Computed values

Ta5Sn2Si in I4/mcm by r²SCAN+rVV10 → net magnetic moment μ 0.00 μB/atom
Li1 Pt1 Te2 in No. 164 by r²SCAN+rVV10 → theoretical density 8.60 g/cm^3, formation energy ΔE_cp relative to the most competing phases 161 meV atom⁻¹, cohesive energy E_c 3.73 eV atom⁻¹, density of states at the Fermi level 0.53 per eV per atom
O8 Pt3 Ti1 in No. 166 by optB86b-vdW → theoretical bandgap 1.08 eV
Al1 F6 Sc1 in No. 148, temperature: 300 by HSE06 hybrid DFT → HSE06 BTE lattice thermal conductivity κ_L in the best-conducting direction at 300 K 5.85 W m-1 K-1, average lattice thermal conductivity without isotope scattering at 300 K from the Boltzmann transport equation using HSE06 5.74 W m-1 K-1, τ_4ph⁻¹/τ_tot⁻¹ for heat-carrying phonons at T = 300 K (HSE06, Boltzmann equation) 22.2 %, phonon mean free path at 50% cumulative lattice thermal conductivity at 300 K (BTE, HSE06) 4.4 nm, HSE06 lattice thermal conductivity in the a direction at 300 K from the phonon BTE 5.69 W m-1 K-1, lattice thermal conductivity along the b axis at 300 K from the Boltzmann transport equation with HSE06 5.69 W m-1 K-1
iron(III) oxide-hydroxide (FeO(OH)) in No. 160 by r²SCAN+rVV10 → formation energy per atom -1.42 eV atom⁻¹ [expt.: FeO(OH) (goethite (α), Pnma): formation enthalpy = -559.3 kJ/mol (298 K)]
ordered Ga₀.₂Al₀.₈N in No. 156 by r2SCAN meta-GGA → theoretical bandgap 2.61 eV
Li3 O1 in No. 167 by r2SCAN meta-GGA → theoretical density 0.86 g/cm^3, formation energy ΔE_cp relative to the most competing phases 218 meV atom⁻¹, cohesive energy E_c 3.16 eV atom⁻¹, density of states at the Fermi level 0.23 per eV per atom
Ga2 P4 Sn1 Zn1(110) surface in No. 82 by r2SCAN meta-GGA (remark: may be polar) → surface energy γ 0.92 J/m2